First-principles data

Task: estimate the r2SCAN+rVV10 result for Co 3-atom cluster supported on TiN(111) with a complete NH layer occupying the next layer of N sites (lowest form found, unreacted with the surface) (remark: this method missed its lab check; rests on an intact structure that is metastable against reacting with the surface; an idealized termination).
Answer: E_(N−1) + E1 − EN (adsorbed clusters and isolated adatom) 0.88 eV

Q: What does r2SCAN+rVV10 give for the band of the bend of SiH bonded to two Cl and Ge (the higher in wavenumber of 2 such; one mode per cell) at the reacting site after the step SiH2Cl2(g) → SiHCl2* + H* (at the two atoms of one dimer (bare Ge and bare Ge)) on clean (2 × 1) Si(001) surface (2.4 nm² cell) (remark: not checked against measurements; this method's intensities are noisy on Si and Ge, and weak ones by twofold or more; the product may have lower forms)?
A: The infrared intensity I⊥ (per cell, field perpendicular to the surface plane) is 0.1 km/mol.

Task: estimate the rev-vdW-DF2//r2SCAN+rVV10 result for the reaction SiH4 → SiH3* + H* (opening one of the surface's Si-O bonds) on dried a-SiO₂ with strained, exposed Si sites and 1.4 free OH/nm² (1.45 nm² cell) (remark: r2SCAN+rVV10 missed its lab check on barriers; one patch of a glass that a learned potential made; the slab has a lower form).
Answer: surface reaction barrier starting from the adsorbed state 0.38 eV and TS energy relative to separated reactants 0.08 eV

Q: What does r2SCAN give for SnO₂:Cl (P42/mnm, 3.12% of the O sublattice, [Cl] = 1.7×10²¹ cm⁻³) (periodic array of neutral dopants, at the undoped r2SCAN lattice, site symmetry mm2, no spin-orbit coupling) (remark: not checked against measurements; another form is close in energy, and other methods may prefer it)?
A: The impurity scattering potential for electrons (rms matrix element times cell volume) at q = 0.82 Å⁻¹ and 1.90 eV from the conduction band edge is 28 eV Å³.

Q: What does r2SCAN give for a Li-for-Ti substitution in C54 Si₂Ti (remark: not checked against measurements)?
A: The lowest eigenvalue of the elastic dipole tensor (positive for lattice expansion) is -2.2 eV, the intermediate eigenvalue of the elastic dipole tensor (positive for lattice expansion) is 1.2 eV and the P1 (elastic dipole principal values ordered P1 ≥ P2 ≥ P3, positive for dilatation of the crystal) is 4.2 eV.

Q: What does r2SCAN give for a Zn atom (bonded to 4 O; 3.58 Å from the defect) at interstitial H (charge -1; as a hydroxyl; nearest metals Ga at 2.4 Å, Zn at 2.5 Å, Zn at 2.6 Å, Zn at 2.7 Å and Ga at 2.9 Å) in a-In–Ga–Zn–O with cation ratio In:Ga:Zn = 1:3:6 (remark: not checked against measurements; a learned potential made the glass; metals trap two of the electrons, and in HSE06 such forms are almost never as stable as charge +1; includes a lasting rearrangement of the glass; without the cell's charged background, about 0.2 eV higher per unit of positive charge; with the core hole its sign may differ)?
A: The initial-state zinc 1s core-electron binding energy minus its mean value in the film without defects is 0.08 eV and the initial-state chemical shift of the Zn 1s XPS binding energy from the same atom's defect-free value is -0.31 eV.

Q: What does rev-vdW-DF2 give for solid Zr(C14H25N2)2(NMe2)2 (C14H25N2 has SMILES CC(=NC1CCCCC1)[N-]C1CCCCC1) (molecular crystal, space group P21/c, 4 formula units per primitive cell)?
A: The crystal density is 1.240 g cm⁻³ and the lattice parameter along the unique axis is 31.892 angstrom.

Task: estimate the r2SCAN + T-matrix and Boltzmann transport result for a Co-for-C substitution in 4H-CSi in P6₃mc (4H polytype, quasi-cubic (k) C site, charge +1, Co relaxed off the site, like an interstitial beside a vacancy, no free-carrier scattering, averaged over directions) (remark: this method missed its lab check on dopants that give free carriers; the defect's scattering is probably a little low).
Answer: n_defect for a 10% reduction in κL at 300 K 2.1e+18 cm⁻³ and n_defect for a 50% reduction in κL at 300 K 3.2e+19 cm⁻³

Q: What does r2SCAN+rVV10 give for the etch step (*N)2(*NH)Si(OH) + HCOOH(g) → (*N)2Si(OCHO)(OH)···*NH2 (HCOOH adding across the Si-N back bond (to *NH)) on β-Si3N4(0001) with 6.0 NH2 and 6.0 NH per nm² (1.50 nm² cell) (remark: not checked against measurements)?
A: The adsorption energy before reaction (negative if bound) is -0.77 eV.

Task: estimate the transition-state theory on r2SCAN+rVV10 result for the reaction Ru(dmbd)(CO)3 → Ru(dmbd)(CO)3* (between the inhibitors; Ru(dmbd)(CO)3 = tricarbonyl(2,3-dimethylbutadiene)ruthenium) at a full inhibitor layer of (dimethylamino)trimethylsilane (bound by SiMe3(NMe2) → SiC5H14N* + ½ H2; 1.9 per nm²) on bare Ru(0001) (1.57 nm² cell, gas at 10 Pa) (remark: not checked against measurements; from a constrained structure, not a true saddle; the inhibitors move aside, over an unknown barrier; the top may be a constrained point on the way into the layer; with estimated vibrations).
Answer: log10 of net reaction events per site per second at 150 °C, disregarding competing reactions -12.0, log10 of net reaction events per site per second at 250 °C, disregarding competing reactions -10.2 and log10 of net reaction events per site per second at 350 °C, disregarding competing reactions -8.9

Q: What does PBEsol on r2SCAN+rVV10 geometries give for a free-standing (101) slab of polar orthorhombic (Pca21) ZrO₂ with 8 cation layers (polar axis c, with 3 × (O replaced by 2 F) on each face per 37 Å² cell) (remark: not checked against measurements; includes the effect of the field from its faces' net charge; it may have no barrier to the lower form; only metastable)?
A: The excess energy normalised to surface area, averaged over both sides, taking the crystal and free HF and H₂O at 0 K as zero is -0.711 J/m², the total energy referenced to the monoclinic (P21/c) bulk crystal and isolated HF and H₂O at T = 0 K is -153.5 meV per cation and the total-energy change per oxygen atom of the bare film replaced by 2 F, with uptake of HF and release of H₂O (exothermic if negative) is -1.925 eV.

Task: estimate the r2SCAN+rVV10//rev-vdW-DF2 result for the MoO(OH)Cl₂* + H* → MoOCl₂* + H₂O* step on the (111) surface of Mo (remark: this method puts whole depositions too far uphill).
Answer: reaction energy E_rxn, non-interacting separate adsorbates 1.15 eV